Computed values

MEAM (force field) predicts that NiCu6 [C2/m] (remark: without LO-TO splitting) has a highest optical phonon frequency at Γ of 247 1/cm. HSE06 hybrid DFT gives the (100) surface of VPd5Au2 [I4/mmm] (3.9 Å film) a D(E) averaged from about 0.2 eV below to about 0.2 eV above EF of 0.439 states/eV per atom. r2SCAN meta-GGA gives W_Ti in Zr2Ti3Ir [No. 166] (substitution level 1/12) a lattice parameter along the a axis of 5.560 angstrom, a unit-cell parameter c of 12.30 angstrom, a mean dopant-site bond length (CN = 12) of 2.909 angstrom and a lattice volume change on a per-atom basis of -0.252 %. r2SCAN meta-GGA gives a neutral Nb vacancy (site 3 of 3) in Hf5Nb3CN7 [Pm] (32-atom cell, from the pure elements) an E_form of 0.29 eV. r2SCAN meta-GGA predicts that a two-dimensional crystal of NiC4N2H8O4 [No. 12] (thickness of 2 layers) has a hole conductivity effective mass (directional harmonic mean) of 1.027 m_0 and a maximum site-projected spin moment of 1.674 Bohr magnetons. GGA-PBEsol predicts that Ti4NbGe3(101) [No. 140] (d_slab = 11.3 Å) has a theoretical energy band gap of 0.00 eV. r2SCAN+rVV10 predicts that V_As^0 (next to 2 Cd and 2 Zn) in CsCdZn3As3 [No. 25] (pure-element reservoirs, 32-atom supercell) has an E_form of 1.65 eV. GGA-PBEsol predicts that Ti substituting for Sc in ScCu5 [F-43m] (1 in 4) has a substitutional energy of 0.86 eV. DFT-LDA predicts that Mn_Si in 1T-SiTe2 (substitution level 1/9) (remark: doubtful) has a D(E) averaged from about 0.4 eV below to about 0.4 eV above EF of 0.404 states/eV per atom and a net μ_spin per cell of 2.443 Bohr magnetons. HLE17 gives NiAl5(110) [No. 123] (d_slab = 9.9 Å) a vacuum work function of 5.06 eV. r2SCAN+SOC gives Bi_Au (6-fold site) in Ni3Au3Te8 [No. 166] (substitution level 1/6) a D(E) averaged from about 0.4 eV below to about 0.4 eV above EF of 0.587 states/eV per atom. HSE06 hybrid DFT gives Ba2MgB2S6(100) [No. 12] (d_slab = 14.9 Å) a theoretical Eg^dir of 2.575 eV. DFT-LDA gives V_Ga^0 in SrGa2Al6 [No. 123] (36-atom host supercell) (remark: doubtful) a D(E) averaged from about 0.4 eV below to about 0.4 eV above EF of 0.406 states/eV per atom. r2SCAN meta-GGA predicts that Ti2Co [No. 139] has a magnetic moment per atom of 0.18 μB/atom. rVV10 predicts that NbSe2 [No. 194] has a lattice parameter along the a axis of 3.514 angstrom and a unit-cell parameter c of 25.25 angstrom. Experiment gives NbSe2 (P63/mmc) a = 3.44, c = 25.24 Å (4H, phase reported at Nb excess x 0.05-0.17). DD-r2SCANH gives a neutral Ti vacancy (site 2 of 2) in ZrTi2SnS8 [P3m1] (36-atom cell) a theoretical largest gap near EF of 1.082 eV and a theoretical E_LUMO − E_HOMO of 1.082 eV. rVV10 gives a two-dimensional crystal of BiSb3Se4Te2 [No. 8] (thickness of 2 layers) an ionisation energy of 5.46 eV. PET-OMat-S (machine-learned potential) gives Sc3Ir2Sn [No. 123] a volume per atom of 19.1 Å3/atom. HSE06 hybrid DFT predicts that Ge_In in InAl5Sb6 [No. 156] (substitution level 1/4) (remark: doubtful) has a theoretical largest gap near EF of 0.484 eV, a net μ_spin per cell of 0.500 Bohr magnetons and a maximum site-projected spin moment of 0.079 Bohr magnetons. MS-PBEl predicts that TaNb3Mn2Ru6 [I4mm] (remark: doubtful: it includes the strain energy of another functional's geometry) has a ΔH_mix relative to Ta2MnRu3 (P4/mmm) and Nb2MnRu3 (P4/mmm) of -0.380 meV atom⁻¹. HSE06 hybrid DFT gives Sc5Al3(110) [No. 123] (d_slab = 11.0 Å) a D(E) averaged from about 0.2 eV below to about 0.2 eV above EF of 0.709 states/eV per atom. r2SCAN meta-GGA predicts that TaNb2Ru5 [No. 55] has a lattice parameter along the a axis of 5.412 angstrom, a b lattice parameter of 10.48 angstrom and a unit-cell parameter c of 4.299 angstrom. r2SCAN meta-GGA predicts that ordered NiCoSi0.75Ge0.25 [No. 6] has an average distance from Ni to its 13 nearest neighbors of 2.527 angstrom. r2SCAN+D4 predicts that CsK2Br3 [No. 71] has a conduction-band effective mass of 0.39 m_0. GGA-PBEsol predicts that N_i^0 in PtNi6Ge [No. 187] (24-atom host supercell) has a D(E) averaged from about 0.4 eV below to about 0.4 eV above EF of 1.310 states/eV per atom, a net μ_spin per cell of 0.000 Bohr magnetons and a maximum site-projected spin moment of 0.000 Bohr magnetons. r2SCAN+D3(BJ) gives a neutral Se vacancy (site 1 of 4) in Hf3TaSe8 [P-3m1] (36-atom cell, from the pure elements) an E_form of 4.10 eV. rVV10 gives Sn2PtS6 [C2/m] (remark: without LO-TO splitting) a highest optical phonon frequency at Γ of 316 1/cm. RPA@r2SCAN gives NiMo3Al2B4 [No. 8] a formation energy per atom of -0.31 eV atom⁻¹. SevenNet-l3i5 (machine-learned potential) predicts that Al_Pb (next to 1 Se and 5 Te) in ordered PbSe0.25Te0.75 [No. 2] (substitution level 1/16) has a substitutional energy of 0.49 eV. MACE-MPA-0 (machine-learned potential) predicts that the (110) surface of NbMnCoGa [F-43m] (10.4 Å film) has a surface energy per unit area of 1.74 J m⁻². HSE06 hybrid DFT gives Ir2Co3Ag(11-20) [No. 156] (d_slab = 8.0 Å) a D(E) averaged from about 0.2 eV below to about 0.2 eV above EF of 0.239 states/eV per atom, a spin polarization P close to the Fermi level of -9.10 % and a maximum site-projected spin moment of 2.348 Bohr magnetons. r2SCAN+rVV10 gives a two-dimensional crystal of Ta3Te2 [No. 139] (thickness of 2 layers) a D(E) averaged from about 0.2 eV below to about 0.2 eV above EF of 0.455 states/eV per atom.